| compound | symmetry | case | theory | result |
|---|---|---|---|---|
| Co2N | Pnnm | (100) surface, ending in half a plane of N over Co | r2SCAN | work function 5.30 eV |
| wurtzite GaN | P63mc | Sc on Ga's site next to a vacancy of N | HSE06 | binding energy (positive if they attract) (Sc_Ga(0) + v_N(+3) → Sc_Ga–v_N(+3)) -0.10 eV; binding energy (positive if they attract) (Sc_Ga(0) + v_N(+2) → Sc_Ga–v_N(+2)) 0.07 eV; binding energy (positive if they attract) (Sc_Ga(0) + v_N(+1) → Sc_Ga–v_N(+1)) 0.10 eV; binding energy (positive if they attract) (Sc_Ga(0) + v_N(0) → Sc_Ga–v_N(0)) 0.51 eV; binding energy (positive if they attract) (Sc_Ga(0) + v_N(-1) → Sc_Ga–v_N(-1)) 0.61 eV |
| YRh5 | P6/mmm | (10-11) surface, ending in half a plane of Rh over Rh and Rh | r2SCAN | work function 4.51 eV |
| Ta3TiC4(110) slab | Pm-3m | a half-occupied layer of Ta2C2 termination above TiTaC2 | r2SCAN | tensile surface stress averaged over directions 2.2 N/m |
| Cu2ZnSiS4 | Pmn21 | Li on Zn's site | HSE06 | transition level above valence band (0/-1) 0.16 eV; transition level below conduction band (0/-1) 2.51 eV |
| half-Heusler BiCuMg(100) slab | - | a half-occupied layer of Cu termination above MgBi | r2SCAN | surface energy 0.75 J/m² |
| InMnAgTe3(010) slab | Cm | InMnAgTe3 termination above InMnAgTe3 | r2SCAN+rVV10 | moment within spheres of topmost atoms (Mn) 4.37 μB |
| Y2SrO4 | Fd-3m | H_i | HSE06 | transition level above valence band (+1/-1) 3.77 eV; transition level below conduction band (+1/-1) 1.51 eV |